{"formula": "hydroxyl-covered monoclinic HfO2(-111) with OH densities of 2.3 nm⁻² (terminal) and 2.3 nm⁻² (bridging)", "case": "O atom (in C10H14IrO4; bonded to C and Ir; one of 3 alike) of the adsorbed product of the step O-H* + Ir(acac)3 → O-Ir(acac)2* + Hacac, 0.76 nm⁻² coverage", "xc": "r2SCAN ΔSCF on r2SCAN+rVV10 geometries", "remark": "its lab check passed, but had no case like this; the product may have lower forms", "O 1s binding energy (referenced to the vacuum level of the adsorbate-free surface, calibrated to one measured line) [eV]": 537.25, "O 1s relative binding energy (substrate line set to zero) [eV]": 2.04, "O 1s CLS in the initial-state approximation, relative to the substrate peak [eV]": 1.58, "final-state (screening) contribution to the O 1s binding energy shift from the substrate line [eV]": 0.46}
{"formula": "α-aluminum(III) oxide", "sg": "R-3c", "case": "Hf atom occupying an Al lattice site neighboring a Hf atom occupying an Al lattice site, ground-state configuration in each charge state", "xc": "HSE", "remark": "the supercell may bias an open shell's anisotropy; not checked against measurements", "change in defect formation energy at -1.5% volumetric strain under hydrostatic deformation, charge state -1, Fermi level at the VBM [meV]": 622, "change in defect formation energy at +1.5% volumetric strain under hydrostatic deformation, charge state -1, Fermi level at the VBM [meV]": -603, "change in defect formation energy at -2% biaxial strain in the (001) plane for charge state -1, with the Fermi level at the VBM [meV]": 1133, "change in defect formation energy at +2% biaxial strain in the (001) plane for charge state -1, with the Fermi level at the VBM [meV]": -1319, "change in defect formation energy at -1% strain under uniaxial stress along [100] for charge state -1, most favorable orientation, Fermi level at the VBM [meV]": 177, "change in defect formation energy at +1% strain under uniaxial stress along [100] for charge state -1, most favorable orientation, Fermi level at the VBM [meV]": -276}